transition-state theory with Eckart tunneling on PW6B95-D3(BJ)//ωB97X-D3(BJ) predicts that the gas-phase ligand exchange In(CH3)3 + Si(CH3)3(N(CH3)2) → In(N(CH3)2)(CH3)2 + Si(CH3)4 (remark: not checked against measurements) has a log10 k_HPL at 100 °C (k in cm³/molecule/s) of -35.1, a log10 k_HPL at 200 °C (k in cm³/molecule/s) of -31.4, a log10 k_HPL at 300 °C (k in cm³/molecule/s) of -29.0 and a log10 k_HPL at 400 °C (k in cm³/molecule/s) of -27.3.

transition-state theory with Eckart tunneling on PW6B95-D3(BJ)//ωB97X-D3(BJ) predicts that the gas-phase protolysis SiH(N(CH3)2)(OH)2 + H2O → Si(N(CH3)2)(OH)3 + H2 (remark: the same calculation in ωB97M-V missed its lab check on rates) has a log10 k_HPL at 100 °C (k in cm³/molecule/s) of -31.4, a log10 k_HPL at 200 °C (k in cm³/molecule/s) of -27.9, a log10 k_HPL at 300 °C (k in cm³/molecule/s) of -25.6 and a log10 k_HPL at 400 °C (k in cm³/molecule/s) of -23.9.

transition-state theory with Eckart tunneling on PW6B95-D3(BJ)//ωB97X-D3(BJ) predicts that the homogeneous gas reaction in which Rh(CH2CHCH2)(CO)2 and In(CH3)3 swap ligands to yield Rh(CH3)(CO)2 and In(CH2CHCH2)(CH3)2 (remark: not checked against measurements; in ωB97M-V at 300 °C it's limited by the products' separation, so only an upper bound) has a log10 k_HPL at 100 °C (k in cm³/molecule/s) of -30.3, a log10 k_HPL at 200 °C (k in cm³/molecule/s) of -25.6, a log10 k_HPL at 300 °C (k in cm³/molecule/s) of -22.6 and a log10 k_HPL at 400 °C (k in cm³/molecule/s) of -20.6.

transition-state theory with Eckart tunneling on r²SCAN-D4//ωB97X-D3(BJ) gives the gas-phase protolysis Ru(C2H5)Cp(CO)2 + PH3 → Ru(C2H5)(PH2)(CO)2 + CpH (remark: the same calculation in ωB97M-V missed its lab check on rates) a log10 k_HPL at 100 °C (k in cm³/molecule/s) of -29.9, a log10 k_HPL at 200 °C (k in cm³/molecule/s) of -26.2, a log10 k_HPL at 300 °C (k in cm³/molecule/s) of -24.0 and a log10 k_HPL at 400 °C (k in cm³/molecule/s) of -22.4.

transition-state theory with Eckart tunneling on ωB97M-V//ωB97X-D3(BJ) predicts that the gas-phase reaction of CpRu(CO)2Et with GeH4 to give CpRu(CO)2H and GeH3CH2CH3 (remark: not checked against measurements; part of the path wasn't followed, so the barrier may be higher) has a log10 k_HPL at 100 °C (k in cm³/molecule/s) of -41.2, a log10 k_HPL at 200 °C (k in cm³/molecule/s) of -35.3, a log10 k_HPL at 300 °C (k in cm³/molecule/s) of -31.4 and a log10 k_HPL at 400 °C (k in cm³/molecule/s) of -28.7.

transition-state theory with Eckart tunneling on ωB97M-V//ωB97X-D3(BJ) gives the gas-phase abstraction Ru(cymene)(chd) + OH → Ru(cyclo[CH2CHCHCHCHCH])(cymene) + H2O (chd: 1,3-cyclohexadiene, cymene: p-cymene) (remark: not checked against measurements; overstated, as the saddle lies below the reactants) a log10 k_HPL at 100 °C (k in cm³/molecule/s) of -11.9, a log10 k_HPL at 200 °C (k in cm³/molecule/s) of -12.2, a log10 k_HPL at 300 °C (k in cm³/molecule/s) of -12.3 and a log10 k_HPL at 400 °C (k in cm³/molecule/s) of -12.4.

transition-state theory with Eckart tunneling on ωB97M-V//ωB97X-D3(BJ) gives the protolytic elimination of CH4 from Pt(CH3)(OH)(CO)2 + H2O to form Pt(OH)2(CO)2 in the gas phase (remark: this method missed its lab check on rates) a log10 k_HPL at 100 °C (k in cm³/molecule/s) of -42.6, a log10 k_HPL at 200 °C (k in cm³/molecule/s) of -36.7, a log10 k_HPL at 300 °C (k in cm³/molecule/s) of -32.7 and a log10 k_HPL at 400 °C (k in cm³/molecule/s) of -29.8.

transition-state theory with Eckart tunneling on ωB97M-V//ωB97X-D3(BJ) predicts that the gas-phase ligand exchange Rh(Me-amd)(CO)2 + Zn(C2H5)2 → Rh(C2H5)(CO)2 + Zn(Me-amd)(C2H5) (Me-amd: N,N'-dimethylacetamidinate) (remark: not checked against measurements; overstated, as the saddle lies below the reactants) has a log10 k_HPL at 100 °C (k in cm³/molecule/s) of -16.4, a log10 k_HPL at 200 °C (k in cm³/molecule/s) of -16.5, a log10 k_HPL at 300 °C (k in cm³/molecule/s) of -16.4 and a log10 k_HPL at 400 °C (k in cm³/molecule/s) of -16.4.

transition-state theory with Eckart tunneling on CCSD(T)//ωB97X-D3(BJ) gives the gas-phase oxidative addition Rh(EtCp) + CH4 → RhH(EtCp)(CH3) (remark: the same calculation in ωB97M-V missed its lab check on rates; needs a change of spin, so may be far slower; may be far slower at low pressure; a path in another spin may be far faster; its basis overbinds saddles with such heavy atoms, so the barrier is probably too low) a log10 of the high-pressure-limit rate constant (cm³ molecule⁻¹ s⁻¹) for the singlet pathway at 100 °C of -10.9, a log10 of the high-pressure-limit rate constant (cm³ molecule⁻¹ s⁻¹) for the singlet pathway at 200 °C of -11.4, a log10 of the high-pressure-limit rate constant (cm³ molecule⁻¹ s⁻¹) for the singlet pathway at 300 °C of -11.7 and a log10 of the high-pressure-limit rate constant (cm³ molecule⁻¹ s⁻¹) for the singlet pathway at 400 °C of -11.9.

transition-state theory with Eckart tunneling on r²SCAN-D4//ωB97X-D3(BJ) predicts that the gas-phase abstraction Si(CH3)4 + CH3 → Si(CH2)(CH3)3 + CH4 has a log10 k_HPL at 100 °C (k in cm³/molecule/s) of -16.3, a log10 k_HPL at 200 °C (k in cm³/molecule/s) of -15.5, a log10 k_HPL at 300 °C (k in cm³/molecule/s) of -14.9 and a log10 k_HPL at 400 °C (k in cm³/molecule/s) of -14.5.

transition-state theory with Eckart tunneling on ωB97M-V//ωB97X-D3(BJ) gives the gas-phase reaction Rh(Me-amd)(CO)2 + Cl → Rh(CH3NC(CH2)NCH3)(CO)2 + HCl (Me-amd: N,N'-dimethylacetamidinate) (remark: not checked against measurements; overstated, as the saddle lies below the reactants; the pair may be trapped as a complex) a log10 k_HPL at 100 °C (k in cm³/molecule/s) of -10.3, a log10 k_HPL at 200 °C (k in cm³/molecule/s) of -10.7, a log10 k_HPL at 300 °C (k in cm³/molecule/s) of -11.0 and a log10 k_HPL at 400 °C (k in cm³/molecule/s) of -11.1.

transition-state theory with Eckart tunneling on ωB97M-V//ωB97X-D3(BJ) gives the gas-phase reaction Ru(cyclo[CHCHCHCHN])(EtCp) + Si(NH2)4 → Ru(cyclo[CHCHCHCHN])(NH2) + Si(NH2)3(cyclo[C(CH2CH3)CHCHCHCH]) (second reactant: a molecular model of an amino group; surface modeled: silicon nitride) (remark: not checked against measurements) a log10 k_HPL at 100 °C (k in cm³/molecule/s) of -57.7, a log10 k_HPL at 200 °C (k in cm³/molecule/s) of -47.3, a log10 k_HPL at 300 °C (k in cm³/molecule/s) of -41.6 and a log10 k_HPL at 400 °C (k in cm³/molecule/s) of -37.8.